| compound | space group | method | formation energy [eV per atom] | expt. |
|---|---|---|---|---|
| GaAsO4 | C2/m | HSE06 | -1.5 | GaAsO4 (P3121): formation enthalpy = -240.6 kcal/mol (298 K) |
| In2ZrN2 | P-3m1 | r²SCAN | -0.7 | - |
| ReAu5Bi3Sb3As6 | P-3 | r²SCAN | 0.1 | - |
| CaAs2O6 | P-31m | HSE06 | -1.8 | - |
| LiSc5Hf2(AsO4)8 | I-42m | r²SCAN | -2.4 | - |
| WMoSe4 | Pm | r2SCAN+rVV10 | -0.7 | - |
| In2Ga13SbO24 | P1 | r2SCANh | -2.0 | - |
| CuBe5 | F-43m | MS2 | -0.1 | - |
| Ag2Nb3O7F3 | P21 | r²SCAN | -2.5 | - |
| NbNi6Al | P6_3/mmc | r²SCAN | -0.4 | - |
| Pd7Sc2Nb12Mo8Se8S32 | R3m | r²SCAN | -1.1 | - |
| KNaO | P4/nmm | r²SCAN | -1.3 | - |
| L21 Co2TaSi | - | r²SCAN | -0.4 | - |
| Mg15CdO16 | Cmmm | HSE06 | -2.7 | - |
| hexagonal BaTiO3 | - | r²SCAN | -3.4 | BaTiO3 (P4mm): formation enthalpy = -1659.8 kJ/mol (298 K) |
| CoPdPt | R3m | r²SCAN | 0.0 | - |
| InPS4 | I-4 | r2SCAN+rVV10 | -0.5 | - |
| Ti2GeO6 | Fddd | HSE06 | -2.7 | - |
| SiS2 | C2 | r²SCAN | -0.7 | SiS2 (Ibam): formation enthalpy = -250.6 kJ/mol (298 K) |
| MgIrZn | Imma | r²SCAN | -0.4 | - |
| CrNb4V2SiO20 | P-4 | r²SCAN | -2.6 | - |
| CuSi2P3 | Cmc2_1 | r²SCAN | -0.3 | - |
| K2CuV2O6(O2) | P2_1 | r2SCAN+U | -1.9 | - |
| Pb2IrO4 | Pbam | r²SCAN | -1.1 | - |